First-principles data

r2SCAN+rVV10//rev-vdW-DF2 run on Al/Sc-terminated Al3Sc(111) with adsorbed AlClI3 (remark: the same calculation in rev-vdW-DF2 missed its lab check; some starts fell apart, so it may be short-lived) finished: E_form using solid Al and HCl, HI and H2 gases as references = -6.42 eV
rev-vdW-DF2 run on pristine m-WO3(001), ordered monolayer of the carboxylic acid C12H24O2 (R-COOH → RCOO* + H*, R = undecyl, H* on a surface anion), grafting density 1.84 molecules/nm², 1 per simulation cell (remark: this kind of calculation missed its lab check; such tilts were far too large; protons moved, so the layer isn't quite the equation's product) finished: chain tilt with respect to the substrate normal = 71 deg
r2SCAN+rVV10 run on Nb(110) with 0.8×10¹⁴ F/cm² on its terrace, etch step *NbF3 + *F → NbF4(g) (the Nb is an adatom, and takes F from the terrace), simulation cell with a 1.23 nm² cross-section parallel to the surface (remark: the open-shell product is less sure) finished: ZPE correction to the reaction energy toward the non-interacting products = -0.04 eV
RPBE//rev-vdW-DF2 run on RhF* → Rh* + F* on I-precovered Rh(111) (4.0 I/nm²), 1.01 nm² of surface per periodic cell (remark: the saddle has no imaginary mode on a rigid slab) finished: E_TS − E_IS, with the adsorbed reactant as initial state = 0.54 eV, activation barrier for the back reaction starting from separately adsorbed products = 0.25 eV, coverage-induced shift of the transition-state energy from its clean-surface value, both relative to the gas phase = -0.10 eV
DD-PBE0 on HSE06 geometries run on beta-silicon nitride, P_N, charge +1, spin 1/2, on the N site with 3 Si at a mean 1.73 Å, about C3h symmetry, nucleus: Si with 4 N at 1.72 to 1.73 Å, 4.38 Å from the atom with the most spin, mean of 6 alike (remark: this charge is never the stable one) finished: Voronoi spin population of the atom = 0.001 electrons
r2SCAN run on Mg/Si co-substituted wurtzite GaN with cation-site fractions of 16.7% Mg and 16.7% Si, zero stress, one Ga32Mg8Si8N48 special quasirandom structure (SQS) (remark: not checked against measurements) finished: static dielectric constant perpendicular to c at fixed strain = 9.54, static dielectric constant along c at fixed strain = 10.56
ωB97X-D3(BJ) run on oxidative addition reaction W(CO)5 + CH4 → WH(CH3)(CO)5 in the gas phase finished: W Hirshfeld charge (product) = 0.07 e
r2SCAN ΔSCF run on reduced-density amorphous InGaZnO4 (ρ = 4.75 g cm⁻³), O atom (neighbours Zn at 1.90 Å (which has 3 O), Ga at 1.94 Å (4 O), Zn at 1.98 Å (4 O), In at 2.48 Å (6 O)), quenched sample no. 2, free of defects (remark: not checked against measurements; a learned potential made the glass) finished: E_B(O 1s) − ⟨E_B(O 1s, defect-free film)⟩ = 0.48 eV
r2SCAN with HSE06 band edges run on 3C-silicon carbide, Cl_C (remark: an unsure finite-size correction) finished: (+3/+2) triple donor level above the valence band = 1.45 eV, (+3/+2) triple donor level below the conduction band = 0.78 eV
r2SCAN+rVV10 run on atomic Cl adsorbed on AlN(0001) where three quarters of the top Al atoms bear NH2 and one quarter bear NH3, coverage of 1.00 nm⁻² (remark: not checked against measurements; the slab has an unscreened polarization field) finished: adsorption energy, defined as E(adsorbate/surface) − E(surface) − E(free adsorbate) = -1.35 eV, ΔE_ads relative to ½ Cl2(g) = -0.05 eV
PBEsol run on hydroxylated (0001) surface of α-Al2O3 at a bridging OH coverage of 15.3 nm⁻², band of the O-H stretch of OH bonded to two Al (the higher in wavenumber of 2 such; 3 modes per cell) at the reacting site before the step O-H* + SiMe2(NMe2)2 → O-SiMe2(NMe2)* + HNMe2, cell covering 1.4 square nanometres finished: mean internuclear distance r of the bonds taking part in the stretch = 0.968 Å
ωB97X-D3(BJ) run on gas-phase proton-transfer reaction MoCl4 + N2H4 → Mo(NH2NH)Cl3 + HCl finished: entropy of activation at 298 K and 1 bar relative to the separated reactants on the triplet path = -165.7 J/(mol K), ΔZPVE from separated reactants to the transition state on the triplet PES = -4.7 kJ/mol
LAK + Boltzmann transport with a constant mean free path run on As4Rh6Sr in P-6m2, crystal structure from r2SCAN (remark: the same calculation in r2SCAN missed its lab check; a component's sign depends on the scattering that is assumed) finished: normal Hall coefficient at 295 K (low field along a, negative for n-type conduction) = -1.31 ×10⁻¹⁰ m³/C, normal Hall coefficient at 295 K in a weak magnetic field parallel to c (negative for n-type conduction) = 0.146 ×10⁻¹⁰ m³/C, orientation-averaged normal Hall coefficient at 295 K (low field, negative for n-type conduction) = -0.822 ×10⁻¹⁰ m³/C
transition-state theory with Eckart tunneling on r2SCAN-D4//ωB97X-D3(BJ) run on gas-phase protolysis Rh(MeCp)(chd) + HCl → Rh(chd)Cl + MeCpH, MeCpH: 1-methylcyclopentadiene, chd: 1,3-cyclohexadiene (remark: the same calculation in ωB97M-V missed its lab check on rates) finished: log₁₀ of the rate coefficient in cm³ molecule⁻¹ s⁻¹ at 100 °C in the high-pressure limit = -23.6, log₁₀ of the rate coefficient in cm³ molecule⁻¹ s⁻¹ at 200 °C in the high-pressure limit = -21.5, log₁₀ of the rate coefficient in cm³ molecule⁻¹ s⁻¹ at 300 °C in the high-pressure limit = -20.1, log₁₀ of the rate coefficient in cm³ molecule⁻¹ s⁻¹ at 400 °C in the high-pressure limit = -19.1
B2GP-PLYP-D3(BJ)//ωB97X-D3(BJ) run on gas-phase ion-pair formation e⁻ + Cu(acac)(C2H4) → Cu(C2H4)⁺ + acac⁻ + e⁻, acac: acetylacetonato (remark: not checked against measurements) finished: thermodynamic threshold (T = 0 K) = 8.08 eV
r2SCAN+rVV10 run on hydroxylated (101) surface of α-cristobalite SiO2, 4.9 OH nm⁻², all single silanols, reaction O-H* + VOCl3 → O-VOCl2* + HCl (first ligand exchange), cell cross-section 1.63 nm² parallel to the surface finished: R(H-Cl) in the transition-state geometry, new bond = 1.80 Å, R(V-O) in the transition-state geometry, new bond = 1.92 Å, transition-state interatomic distance of the O–H bond broken in the reaction = 1.04 Å, transition-state interatomic distance of the V–Cl bond broken in the reaction = 2.85 Å, lower bound on the magnitude of the imaginary frequency at the transition state = 65 cm-1